SrZn2GaSi in I4mm, +0.8% uniaxial strain along [100]
functional: PBEsol
D(E) averaged from about 0.2 eV below to about 0.2 eV above EF: 0.243 states/eV per atom
E(ε) − E(0): 0.362 meV per atom
σ (uniaxial, tension positive): 0.825 GPa

Hf4AuC2P in P-6m2
functional: OFR2
D(E) averaged from about 0.2 eV below to about 0.2 eV above EF: 0.400 states/eV per atom

TiRu2CN2 in Cm, no. 8, using the TiMo2CN2 cell parameters
functional: r²SCAN
D(E) averaged from about 0.2 eV below to about 0.2 eV above EF: 0.505 states/eV per atom

HfAuAl in P6_3/mmc, no. 194
functional: SCAN
D(E) averaged from about 0.2 eV below to about 0.2 eV above EF: 0.599 states/eV per atom

Ta2NbRu in Fm-3m, no. 225
functional: LDA
D(E) averaged from about 0.2 eV below to about 0.2 eV above EF: 0.592 states/eV per atom
⟨vF⟩: 5.049 10⁵ m/s

TiRh4Zn2Mg in P4/mmm, no. 123, using the TiRh4Zn2Al cell parameters
functional: MS-PBEl
D(E) averaged from about 0.2 eV below to about 0.2 eV above EF: 0.348 states/eV per atom

SrMgInAl2 in Imm2, no. 44
functional: TPSS
D(E) averaged from about 0.2 eV below to about 0.2 eV above EF: 0.268 states/eV per atom

SrMgCu2Zn2 in P-3m1, no. 164
functional: r2SCAN+rVV10
D(E) averaged from about 0.2 eV below to about 0.2 eV above EF: 0.439 states/eV per atom

ZrSn2Se6 in C2/m
functional: rVV10
D(E) averaged from about 0.2 eV below to about 0.2 eV above EF: 0.219 states/eV per atom
Hill shear modulus: 15.56 GPa
E_Hill: 40.54 GPa
Poisson's ratio (Hill): 0.302

Ta2ZnGa3 in R-3m, no. 166
functional: PBEsol
D(E) averaged from about 0.2 eV below to about 0.2 eV above EF: 0.232 states/eV per atom
Hill shear modulus: 90.66 GPa
E_Hill: 230.4 GPa
C11: 276.1 GPa
C12: 109.9 GPa
C13: 105.8 GPa

BaPt2Ni in R-3m, no. 166
functional: r2SCAN+rVV10+SOC
D(E) averaged from about 0.2 eV below to about 0.2 eV above EF: 0.674 states/eV per atom
⟨vF⟩: 4.288 10⁵ m/s

Zr2Sn in Cmmm, no. 65
functional: SG4
D(E) averaged from about 0.2 eV below to about 0.2 eV above EF: 0.761 states/eV per atom